| compound | symmetry | system | method | remark | result |
|---|---|---|---|---|---|
| a-In–Ga–Zn–O with cation ratio In:Ga:Zn = 3:1:1 | - | O atom (bonded to 2 In and 1 Zn; 2.88 Å from the defect) at interstitial H (charge -1; as H on metal; nearest metals Zn at 1.6 Å, In at 1.9 Å, In at 2.3 Å, Zn at 3.0 Å and Zn at 3.5 Å) | HSE06 on r2SCAN geometries | such values missed their lab check; a learned potential made the glass; usually not the lowest form at this charge | quadrupole coupling C_Q of ¹⁷O 4.52 MHz |
| α-cristobalite SiO2(101) with 4.9 single silanols per nm² | - | reaction O-SiCl3* + H2O2 → O-SiCl2(OOH)* + HCl (co-reactant's ligand exchange; following O-H* + SiCl4 → O-SiCl3* + HCl; the grafted Si is bonded to one O of the surface), 1.63 nm² cell | transition-state theory on HSE06-D3(BJ)//r2SCAN+rVV10 with a CCSD(T) cluster correction | r2SCAN+rVV10 missed its lab check on barriers | log10 of the rate constant of crossing the barrier in s⁻¹ (from the adsorbed state, 300 °C) 1.9; log10 of the rate constant of crossing the barrier in s⁻¹ (from the adsorbed state, 400 °C) 3.1 |
| disilicon dinitride oxide | Cmc2_1 | Cu_Si, N↑ − N↓ equivalent to 4 μB at q = +1 and 3 μB at q = 0 | r2SCAN meta-GGA | one charge would lose its carrier to a band; from an extrapolated curve; such values missed their lab check | relaxation energy (charge +1, from the geometry of charge 0) 0.42 eV; Huang Rhys factor (charge +1, from the geometry of charge 0) 6.9 |
| Langmuir–Hinshelwood step cyclo[CCHCHCHCH](a) + O(a) → cyclo[CCCHCHCH](a) + OH(a) over Ir(100) | - | - | RPBE//rev-vdW-DF2 | not checked against measurements | reaction energy (each species adsorbed separately) -0.15 eV |
| a-InGaZnO4 surface at a coverage of 6.9 OH/nm² | - | band of the skeletal bend at OH bonded to Ga and In (mixed with the skeletal bend at C bonded to three C and N; In-O stretch of OH bonded to Ga and In; one mode per cell) at the reacting site before the step O-H* + O-SiH2(NHtBu)* → (O)2SiH2* + tBuNH2 (earlier: SiH2(NHtBu)2 binds at O-H and loses NHtBu as tBuNH2), cell covering 1.2 square nanometres | DFT (PBEsol) | not checked against measurements; one small patch, and a learned potential made the glass; less sure, as it couples to atoms that were held; rough, from few k-points | infrared intensity (per cell, summed over both in-plane directions) 15 km/mol |
| Li on Ta's site in amorphous TaC | - | mean over sites | r2SCAN meta-GGA | not checked against measurements; a learned potential made the glass; some hops don't start from their lowest state; only 2 sites gave a value; sites were chosen for an easy hop of the host's atom | binding energy to a neighbouring Ta vacancy (positive if they attract) -0.15 eV |
| monoclinic zirconia | P2_1/c | Ta_Zr-V_Zr associate, charge -3, atom: O with 2 Zr at 1.93 to 2.01 Å, 2.1 Å from the defect | HSE06 ΔSCF on r2SCAN geometries | such values missed their lab check | core-level O 1s binding-energy shift (relative to the same site in the perfect crystal) -1.41 eV; core-level O 1s binding-energy shift (relative to the mean over O's sites in the perfect crystal) -1.66 eV |
| rock-salt lead selenide | - | Bi_Se | HSE06 hybrid DFT | spin-orbit coupling matters here, and is left out; may be too deep; this method missed its lab check | transition level above valence band (0/-1) 0.15 eV; transition level below conduction band (0/-1) 0.57 eV |